DFT results

A neutral Sn antisite on the Pb site in Sn2PbS3 (P-1, triclinic) (pure-element reservoirs, 36-atom supercell) was studied in r2SCAN+rVV10+SOC (remark: doubtful: it includes the strain energy of another functional's geometry), where its defect formation enthalpy ΔHf equals 0.03 eV.
Within PET-OMAD-S (machine-learned potential), a neutral C interstitial in La2AuGa7 (P-4m2) (30-atom cell, from the pure elements) is found to have a defect formation enthalpy ΔHf of 2.13 eV.
Within HSE, a neutral Nb monovacancy (site 3 of 3) in Mo6Nb5Ti (Immm, orthorhombic) (pure-element reservoirs, 24-atom supercell) (remark: doubtful: it includes the strain energy of another functional's geometry) is found to have a defect formation enthalpy ΔHf of 5.00 eV.
A neutral Sr monovacancy (site 2 of 2) in InTlSr2I6 (R3, rhombohedral) (pure-element reservoirs, 30-atom supercell) was studied in r²SCAN, where its defect formation enthalpy ΔHf equals 5.47 eV.
A neutral Cu vacancy in ZrNiCuZn (F-43m) (32-atom cell, from the pure elements) was studied in HSE (remark: doubtful: it includes the strain energy of another functional's geometry), where its defect formation enthalpy ΔHf equals 0.18 eV.
Neutral interstitial N in Ti5GeSi2 (Fmmm, orthorhombic) (pure-element reservoirs, 32-atom supercell) was studied in GGA-PBEsol (remark: doubtful: it relaxed to a cell whose proportions differ from the given one's by over 8%), where its defect formation enthalpy ΔHf equals -1.35 eV.
Within LDA, a neutral native In interstitial in Ga6InP7 (P1, triclinic) (pure-element reservoirs, 28-atom supercell) (remark: doubtful: it includes the strain energy of another functional's geometry) is found to have a defect formation enthalpy ΔHf of 3.68 eV.
A neutral Se antisite on the Ag site in AgY4SeS2 (P2/m, monoclinic) (pure-element reservoirs, 32-atom supercell) was studied in LDA (remark: doubtful: it includes the strain energy of another functional's geometry), where its defect formation enthalpy ΔHf equals -3.57 eV.
Within MS0, a neutral S antisite on the Se site in ordered ScSe0.25S0.75 (Cmmm, orthorhombic) (pure-element reservoirs, 32-atom supercell) (remark: doubtful: it includes the strain energy of another functional's geometry) is found to have a defect formation enthalpy ΔHf of -0.59 eV.
Within PET-MAD-S 1.6 (machine-learned potential), a neutral La monovacancy (site 1 of 3) in Y3La5S8 (R-3m, rhombohedral) (pure-element reservoirs, 32-atom supercell) is found to have a defect formation enthalpy ΔHf of 2.27 eV.
A neutral O monovacancy (3-fold site) in NbBiBa2O6 (R3, rhombohedral) (pure-element reservoirs, 30-atom supercell) was studied in GGA-PBEsol, where its defect formation enthalpy ΔHf equals 3.68 eV.
Within SevenNet-l3i5 (machine-learned potential), a neutral Ta monovacancy (site 2 of 3) in Mo6Ta5Zr (C2/m, monoclinic) (pure-element reservoirs, 24-atom supercell) is found to have a defect formation enthalpy ΔHf of 3.41 eV.
A neutral Pd monovacancy (site 2 of 5) in AuPd14Zr (P4/mmm, tetragonal) (pure-element reservoirs, 32-atom supercell) was studied in HSE (remark: doubtful: it includes the strain energy of another functional's geometry), where its defect formation enthalpy ΔHf equals 1.08 eV.
Within PET-MAD-S 1.6 (machine-learned potential), a neutral S monovacancy (site 5 of 10) in TaKS5 (P21/c, monoclinic) (pure-element reservoirs, 56-atom supercell) is found to have a defect formation enthalpy ΔHf of 0.53 eV.
A neutral Mg-on-Cu antisite in Mg3PdCu (Cmcm) (30-atom cell, from the pure elements) was studied in SevenNet-l3i5 (machine-learned potential), where its defect formation enthalpy ΔHf equals 0.38 eV.
A neutral Ge monovacancy (6-fold site) in Ga6Ge5 (R-3c, rhombohedral) (44-atom supercell, Ga-rich conditions) was studied in HSE (remark: doubtful: it includes the strain energy of another functional's geometry), where its defect formation enthalpy ΔHf equals 1.60 eV.
Within MACE-MPA-0 (machine-learned potential), neutral interstitial H in PtSrO3 (Cmcm, orthorhombic) (pure-element reservoirs, 30-atom supercell) is found to have a defect formation enthalpy ΔHf of -0.31 eV.
Within HSE06+D3(BJ), a neutral Ga monovacancy (next to 1 Ga and 3 Se) in ordered GaSe0.5S0.5 (R-3m, rhombohedral) (pure-element reservoirs, 32-atom supercell) (remark: doubtful: it includes the strain energy of another functional's geometry) is found to have a defect formation enthalpy ΔHf of 3.20 eV.
A neutral In monovacancy in In3NiMg3Ge2 (P31m, trigonal) (pure-element reservoirs, 27-atom supercell) was studied in GAM (remark: doubtful: it includes the strain energy of another functional's geometry), where its defect formation enthalpy ΔHf equals 0.95 eV.
Within r²SCAN, a neutral Ga monovacancy in GaHf4N2 (P21/m, monoclinic) (pure-element reservoirs, 28-atom supercell) is found to have a defect formation enthalpy ΔHf of 1.93 eV.
A neutral native Cl interstitial in KGeVCl6 (P312, trigonal) (pure-element reservoirs, 27-atom supercell) was studied in vdW-DF-C09 (remark: doubtful: it includes the strain energy of another functional's geometry), where its defect formation enthalpy ΔHf equals -1.36 eV.
A neutral Au monovacancy (site 2 of 7) in Cu3Au13 (Amm2, orthorhombic) (32-atom supercell, Au-rich conditions) was studied in PET-MAD-S 1.6 (machine-learned potential), where its defect formation enthalpy ΔHf equals 0.56 eV.
Within MACE-MPA-0 (machine-learned potential), a neutral B monovacancy in YB (R-3m, rhombohedral) (28-atom supercell, B-rich conditions) is found to have a defect formation enthalpy ΔHf of 1.50 eV.
A neutral Ba interstitial in Ba8Bi5Se (I-4) (28-atom cell, from the pure elements) was studied in TPSS (remark: doubtful: it includes the strain energy of another functional's geometry), where its defect formation enthalpy ΔHf equals -0.04 eV.
A neutral Bi monovacancy in BiNa2Cs (Pmmn, orthorhombic) (pure-element reservoirs, 32-atom supercell) was studied in HSE (remark: doubtful: it includes the strain energy of another functional's geometry), where its defect formation enthalpy ΔHf equals 2.56 eV.
Within BEEF-vdW, a neutral Zr monovacancy in CoFeZr4 (I422, tetragonal) (pure-element reservoirs, 24-atom supercell) (remark: doubtful: it includes the strain energy of another functional's geometry) is found to have a defect formation enthalpy ΔHf of 2.83 eV.
A neutral O interstitial in BiVO4 (Pnna) (48-atom cell, from the pure elements) was studied in GGA-PBEsol, where its defect formation enthalpy ΔHf equals 1.16 eV.
Within r²SCAN, a neutral native Bi interstitial in Bi4Ba3O12 (Im-3, cubic) (pure-element reservoirs, 38-atom supercell) (remark: doubtful) is found to have a defect formation enthalpy ΔHf of -2.81 eV.
Within HSE, a neutral Ge-on-Au antisite (4-fold site) in Ba2Au6Ge3 (P31m) (33-atom cell, from the pure elements) (remark: doubtful: it includes the strain energy of another functional's geometry) is found to have a defect formation enthalpy ΔHf of -0.01 eV.
A neutral In monovacancy in InAu5Ge (P4/mmm, tetragonal) (pure-element reservoirs, 28-atom supercell) was studied in PET-OMat-S (machine-learned potential), where its defect formation enthalpy ΔHf equals 0.84 eV.
A neutral Ca monovacancy (site 1 of 3) in ordered Sr0.375Ca0.625 (R-3m, rhombohedral) (32-atom supercell, Ca-rich conditions) was studied in GGA-PBEsol, where its defect formation enthalpy ΔHf equals 1.27 eV.
Within PET-OMAD-S (machine-learned potential), a neutral Sc monovacancy in Ir9HfSc2 (P4/mmm, tetragonal) (pure-element reservoirs, 24-atom supercell) is found to have a defect formation enthalpy ΔHf of 5.11 eV.